First-principles data

Task: estimate the OFR2 result for tetragonal manganese tin selenide (MnSn₄Se₅) (I4).
Answer: net magnetization 0.50 μ_B/atom

Q: What does GGA-PBEsol give for orthorhombic Hf-V-Ag compound Hf₅VAg₄ (Cmmm)?
A: The net magnetization is 0.04 μ_B/atom.

Task: estimate the LDA result for monoclinic Fe-Ir-Rh compound Fe₂IrRh₆(001) surface (C2/m) (12.9 Å film).
Answer: net magnetization 0.67 μ_B/atom

Task: estimate the r²SCAN result for cubic Mn-Ga compound MnGa₁₂(001) surface (Im3̄) (11.2 Å film).
Answer: net magnetization 0.25 μ_B/atom

Q: What does mTASK give for hexagonal HoH₃O₃(0001) surface (3.5 Å film)?
A: The net magnetization is 0.57 μ_B/atom.

Task: estimate the HSE result for tetragonal VIn₂FCl₄ (P4/mmm).
Answer: net magnetization 0.25 μ_B/atom

Q: What does GGA-PBEsol give for hexagonal Cr-Ir compound CrIr₂(101̄0) surface (P6̄2m) (18.5 Å film)?
A: The net magnetization is 0.15 μ_B/atom.

Q: What does GGA-PBEsol give for tetragonal Fe-Ir-Zn compound FeIr₄Zn (P4/mmm) (remark: not the ground state)?
A: The net magnetization is 0.32 μ_B/atom.

Q: What does BLYP give for orthorhombic Cr-Al compound Cr₅Al(100) surface (Cmmm) (8.2 Å film) (remark: doubtful)?
A: The net magnetization is 0.38 μ_B/atom.

Q: What does HISS give for trigonal thallium chromium vanadium iodide (TlCrVI₆) (P312)?
A: The net magnetization is 0.67 μ_B/atom.

Q: What does LDA+SOC give for RbK2OsO4 (I-4m2)?
A: The net magnetization is 0.11 μ_B/atom.

Q: What does HSE give for tetragonal Mn-Ni compound Mn₃Ni(100) surface (I4/mmm) (3.5 Å film)?
A: The net magnetization is 3.44 μ_B/atom.

Q: What does r²SCAN give for trigonal sodium rhenium iodide (Na₂ReI₆) (P3̄1m) (remark: not the ground state)?
A: The net magnetization is 0.33 μ_B/atom.

Task: estimate the r²SCAN result for CoSi (Pnma).
Answer: net magnetization 0.23 μ_B/atom

Q: What does r²SCAN give for orthorhombic perovskite VLaO₃ (remark: not the ground state)?
A: The net magnetization is 0.40 μ_B/atom.

Task: estimate the GGA-PBEsol result for the (010) surface of Cr5NiS8 (P-1) (10.3 Å film) (remark: not the ground state; doubtful).
Answer: net magnetization 0.26 μ_B/atom

Task: estimate the r²SCAN result for tetragonal Mg-Co-Sn compound MgCoSn (P4/nmm).
Answer: net magnetization 0.22 μ_B/atom

Q: What does r²SCAN+rVV10 give for NiC2N2SeS (Cm)?
A: The net magnetization is 0.29 μ_B/atom.

Q: What does r²SCAN give for Heusler AlFe₂Ti(110) surface (8.1 Å film) (remark: doubtful)?
A: The net magnetization is 0.51 μ_B/atom.

Task: estimate the LDA result for the (112̄0) surface of rhombohedral sodium chromium selenide (NaCrSe₂) (R3m) (3.7 Å film).
Answer: net magnetization 0.75 μ_B/atom

Task: estimate the BEEF-vdW result for a (10-10) film of CoPt2O6 (about 13 Å thick (on the ordered crystal's own axes), with Se for the outermost O).
Answer: net magnetization 0.40 μ_B/atom

Q: What does r²SCAN give for FeGeO₃ clinopyroxene(001) surface (10.0 Å film)?
A: The net magnetization is 0.80 μ_B/atom.

Q: What does r²SCAN+rVV10 give for Fe6Ga (R-3m)?
A: The net magnetization is 2.18 μ_B/atom.

Q: What does GGA-PBEsol give for tetragonal Pt-Ni compound Pt₈Ni(100) surface (I4/mmm) (16.5 Å film)?
A: The net magnetization is 0.21 μ_B/atom.